Simulation summary

Q: What does r²SCAN give for a neutral antimony-on-thallium antisite (site 1 of 2) in TlSbSe₂ (P1) (32-atom supercell, elemental reference states) (remark: doubtful: it includes the strain energy of another functional's geometry)?
A: The ΔEf is 1.85 eV.

Task: estimate the GGA-PBEsol result for a neutral Co-on-Ni antisite (site 4 of 5) in Co3Ni5 (Pmm2) (32-atom cell, Co-rich).
Answer: ΔEf -0.05 eV